FeNbNi2 [P4/mmm, No. 123] was studied in LDA, where its ΔEf equals -0.27 eV per atom.

Within SCAN, CaGe2NiSn [I4mm, No. 107] (remark: doubtful: it includes the strain energy of another functional's geometry) is found to have a ΔEf of -0.44 eV per atom.

Within r²SCAN, Nb2CoIrSi2 [P-4m2] (1 + 1 superlattice) is found to have a ΔEf of -0.73 eV per atom.

Within r²SCAN, Mo2NiPt [Pmm2] (1 + 1 superlattice) is found to have a ΔEf of -0.15 eV per atom.